Calculated properties

Compound  Space group  Case  Functional  Result
Ag4SrGe2(100) surface  Cmmm  slab thickness = 11.0 Å  PET-OMat-S (machine-learned potential)  E_surf 0.80 J/m^2
Rh6LaGe4  P-6m2  -  GAM  near-Fermi-level density of states (DOS, window half-width ≈ 0.4 eV) 0.425 states/eV per atom
PdPt4MnAs  P4/mmm  -  r2SCAN  near-Fermi-level density of states (DOS, window half-width ≈ 0.4 eV) 0.372 states/eV per atom; spin polarization P close to the Fermi level 22.62 %; maximum spin magnetic moment on a single atom 4.284 Bohr magnetons
In5Rh2Ba(010) surface  Immm  slab thickness = 7.8 Å  r2SCAN  near-Fermi-level density of states (DOS, window half-width ≈ 0.2 eV) 0.565 states/eV per atom